- non-crystalline In–Ga–Zn oxide with [In]:[Ga]:[Zn] = 1:1:2, O atom (bonded to 1 In and 3 Zn; 3.09 Å from the defect) at an O vacancy (charge 0; the missing O was bonded to 1 In and 3 Zn; nearest metals In at 1.6 Å, Zn at 1.8 Å, Zn at 2.3 Å, Zn at 2.4 Å and Ga at 3.6 Å): DFT-r2SCAN (remark: such values missed their lab check; a learned potential made the glass) C_Q(¹⁷O) 1.90 MHz, quadrupolar asymmetry parameter ηQ 0.49
- gas-phase dissociative ionization e⁻ + ZnH(NHtBu) → Zn(NHtBu)⁺ + H + 2 e⁻: ωB97M-V//ωB97X-D3(BJ) (remark: not checked against measurements) thermochemical threshold at 0 K 10.92 eV
- SiO2 on the Si3N4 substrate in model 2, N atom (bonded to 1 H at 1.01 Å and 3 Si at 1.77 to 2.02 Å; 2.6 Å from the defect's centre; 3.0 Å into the amorphous Si3N4 from the interface) at an N dangling bond (backed by two Si) (charge -1; 1.3 Å into the amorphous Si3N4 from the interface) in a stack: HSE06 ΔSCF (remark: atoms' shifts narrowly missed their lab check; one small model of the interface) ΔEB(N 1s) relative to the same atom in the defect-free system -0.31 eV
- HfO2 doped with 6.25% W (cation-site basis) in the polar orthorhombic Pca2_1 phase, with 3.12% cation vacancies (cation-site basis) as charge compensation, at zero stress, single quasirandom Hf29W2O64 supercell without domain walls, tensor axes: 1 long axis, 3 along P (P = 0 in fluorite): DFT-r2SCAN (remark: not checked against measurements) elastic stiffness coefficient c44 (Voigt notation) 83 GPa, elastic stiffness coefficient c55 (Voigt notation) 79 GPa, elastic stiffness coefficient c66 (Voigt notation) 121 GPa
- HN(CH3)2(a) → N(CH3)2(a) + H(a) step on the C49-TiSi2(021) slab terminated by Si (bulk cell with a < c < b): rev-vdW-DF2 nitrogen-hydrogen distance in the activated complex (bond being broken) 1.56 Å, ν‡ (magnitude of the imaginary frequency, fixed slab) 1087 cm-1, transition-state net Bader charge of the adsorbate -0.65 e, ZPE(TS) − ZPE(reactant state) -0.24 eV
- clean W(110) surface, reaction Mo(CO)6 → Mo(CO)5* + CO* at a full inhibitor layer of 1,2,4-triazole (bound by triazole → C2H3N3*; 2.7 per nm²), 1.48 nm² surface unit cell: optB88-vdW//r2SCAN+rVV10 (remark: not checked against measurements; an unconfirmed saddle) transition-state energy referenced to the reactants at infinite separation -0.81 eV, ΔE‡ shift of the TS level by the inhibitor (inhibited − uninhibited, best site on each) 3.69 eV
- HfF4(100) with one added HfF4 unit, reaction Hf* + 4 F* + 3 Al(CH3)3(g) → HfF(CH3)3(g) + 3 AlF(CH3)2(g) at the added Hf atom (originally bonded to 6 F), 1.52 nm² cell: ωB97M-V//r2SCAN+rVV10 (remark: r2SCAN+rVV10 missed its lab check on which materials etch) overall reaction energy per atom removed 2.84 eV
- the reaction CH3CH(CH3)O* → CH3C(CH3)O* + H* on Al-terminated Al3Ti(110): harmonic transition-state theory on r2SCAN+rVV10//rev-vdW-DF2 (remark: the same calculation in rev-vdW-DF2 missed its lab check on barriers) log10 of the forward rate constant in s⁻¹ at 200 °C -2.9, log10 of the forward rate constant in s⁻¹ at 300 °C 0.0, log10 of the forward rate constant in s⁻¹ at 400 °C 2.0, log10 of the reverse rate constant in s⁻¹ at 300 °C, per site at unit coverages 8.6
- OH-covered m-HfO2(-111) (terminal hydroxyls: 2.3 nm⁻², bridging hydroxyls: 2.3 nm⁻²), reaction O-H* + HfCl4 → O-HfCl3* + HCl, 1.31 nm² surface unit cell: r2SCAN+rVV10 (remark: this method missed its lab check on barriers; the saddle may be that of another motion) ΔE‡ (from the adsorbed state) 0.55 eV, transition-state energy referenced to the reactants at infinite separation -2.48 eV, maximum barrier from a local minimum on the reaction path 0.62 eV
- thermal ALD of RuAl on Al-terminated RuAl(100) from RuCp2, then Al(N(CH3)2)3, then H2, doses: 10 Pa for 2 s then 100 Pa for 10 s then 100 Pa for 10 s, with 5 s purges: a mean-field microkinetic model on rev-vdW-DF2 (worse than guessing on published processes) (remark: this model missed its lab check; the model has no sink for the precursor's carbon, so any that stays limits growth; no growth of RuAl, with solid C favoured; that may be false, as this functional puts deposition too far uphill) net growth per cycle (GPC) of Al at 100 °C 0.00 atoms/nm², net growth per cycle (GPC) of Ru at 100 °C 0.00 atoms/nm²
- amorphous In-Ga-Zn oxide (In:Ga:Zn = 1:3:2), Ga atom (bonded to 4 O; 3.57 Å from the defect) at interstitial H (charge +1; as a hydroxyl; nearest metals Ga at 2.3 Å, Zn at 2.4 Å, Zn at 2.7 Å, Zn at 2.7 Å and Ga at 3.2 Å): DFT-r2SCAN (remark: not checked against measurements; a learned potential made the glass; without the cell's charged background, about 0.2 eV higher per unit of positive charge; with the core hole its sign may differ) Ga 1s BE shift (initial state only) vs. mean Ga BE of the defect-free film 0.21 eV, initial-state chemical shift of the Ga 1s XPS binding energy from the same atom's defect-free value 0.08 eV
- zirconium diboride [P6/mmm], nickel diffusion by exchange with a vacancy, Zr sublattice, paired with V_Zr, rich limits at the elemental references or the onset of spontaneous vacancy formation, other compounds not considered: RPBE on r2SCAN geometries (remark: the same calculation in r2SCAN missed its lab check; may not be converged with the cell's size; an upper bound; a lower path may be missing; diffusion in real samples may be far faster) Zr-rich activation energy for diffusion via equilibrium vacancies 9.09 eV, B-rich activation energy for diffusion via equilibrium vacancies 6.10 eV
- α-cristobalite SiO2(101) with 4.9 single silanols per nm², O atom (in a molecule with no bond to the surface; bonded to H and C; accepting 2 H bonds from O, donating an H bond to O) of intact adsorbed EtOH, coverage 0.61 per nm²: PBEsol ΔSCF on r2SCAN+rVV10 geometries (remark: not checked against measurements) core-level O 1s binding-energy shift (relative to O bonded to H and C in gaseous EtOH) 0.14 eV
- zincblende cadmium sulfide [F-43m], point defect F_{i}, Δμi = 0 for all elements, relative to the elemental phases: DFT-HSE06 (remark: a lower state may be missing; not checked against measurements) formation energy (EF = Eg/2) -1.64 eV, preferred defect charge q with the electron chemical potential at mid-gap -1 e, charge-state +1 formation energy (EF at the VB maximum) -1.61 eV, charge-state -1 formation energy (EF at the VB maximum) -0.59 eV
- B2 nickel monoaluminide [Pm-3m], point defect Mg_{Ni}: DFT-PBEsol (remark: not checked against measurements) principal value of the isotropic elastic dipole tensor, P (positive = expansive) 10.0 eV
- interstitial H in amorphous In-Ga-Zn oxide (In:Ga:Zn = 2:1:2), 161-atom sample no. 4: HSE06 (relaxed in HSE06) + transition-state theory with r2SCAN prefactors (remark: a learned potential made the glass; the activation energy is too high, to judge by measurements; corrected for the glass's own relaxation) log D (base 10, D in cm²/s) for the +1 charge state at 100 °C -17.6, log D (base 10, D in cm²/s) for the +1 charge state at 200 °C -14.2, log D (base 10, D in cm²/s) for the +1 charge state at 300 °C -12.0, log D (base 10, D in cm²/s) for the +1 charge state at 400 °C -10.5